Simulation summary

We ran a collision-limit estimate on r2SCAN-D4//PBE0-D3(BJ) on the gas-phase reaction Co(OAc)2 → Co(OAc) + OAc (remark: not checked against measurements) and found that its maximum possible log10 k∞ at 200 °C, k∞ in s⁻¹ is -30.1, its maximum possible log10 k∞ at 300 °C, k∞ in s⁻¹ is -21.4 and its maximum possible log10 k∞ at 400 °C, k∞ in s⁻¹ is -15.3. We ran optB88-vdW//rev-vdW-DF2 on the reaction RuO* → Ru* + O* on Ru/Si-terminated CsCl-type RuSi(110) (remark: this method puts whole depositions too far uphill) and found that its reaction energy relative to isolated adsorbed species, without coadsorbate interactions is -0.29 eV.